First-principles data

## BiGaO3 [Pmc21]
r2SCAN meta-GGA results
energy of formation: -1.66 eV per atom

## Al4CuPt [C2/m]
HSE06 hybrid DFT results
remark: doubtful: it includes the strain energy of another functional's geometry
energy of formation: -0.59 eV per atom

## AuFePd2 [P4/mmm]
DFT (PBEsol) results
lattice constant a: 2.767 Å
lattice constant c: 7.581 Å
density: 13.32 g/cm³
mean distance to the nearest neighbour: 2.642 Å
shortest distance between two atoms: 2.601 Å

## CuAu-ordered CuInS2 [P-4m2], substitutional iron impurity at the copper site, 1 of 8 replaced
r2SCAN+rVV10 results
substitution energy: 0.66 eV

## RhNiCu6 [P4/mmm], Fe substituting for Cu (next to 8 Cu and 4 Rh), 1 in 24
r2SCAN meta-GGA results
lattice constant a: 3.582 Å
lattice constant c: 7.285 Å
mean distance from the doped site to its 12 nearest neighbours: 2.578 Å
change in volume per atom: 0.320 %

## CoO8Re2 [P-3m1], ultrathin sheet, thickness of 2 layers
rev-vdW-DF2 results
density of states within about 0.2 eV of the Fermi level: 0.462 states/eV per atom
spin polarisation near the Fermi level: -100 %
largest spin moment on one atom: 2.559 μB

## Pt3Si2Sr [P6/mmm], substitutional indium impurity at the silicon site, 1 of 12 replaced
r2SCAN meta-GGA results
density of states within about 0.4 eV of the Fermi level: 0.457 states/eV per atom

## BCrW [Pnma], neutral chromium-on-tungsten antisite defect, 24-atom host supercell
r2SCAN meta-GGA results
density of states within about 0.4 eV of the Fermi level: 0.644 states/eV per atom

## Pb7S2Se3Te2 [P-1], substitutional oxygen impurity at the selenium site (site 1 of 2), 1 of 6 replaced
r2SCAN meta-GGA results
remark: doubtful: the result may have an error that comes from the set-up or the analysis
mean distance from the doped site to its 6 nearest neighbours: 2.999 Å

## Ge3RhSr [I4mm]
DFT-LDA results
density of states within about 0.4 eV of the Fermi level: 0.387 states/eV per atom

## Ir3W [Pmmn], (100) surface, 8.7 Å slab
DFT (PBEsol) results
density of states within about 0.2 eV of the Fermi level: 0.768 states/eV per atom

## HfSeTe [Cm], neutral vacant selenium site (site 3 of 3), 27-atom host supercell
rVV10 results
density of states within about 0.4 eV of the Fermi level: 0.417 states/eV per atom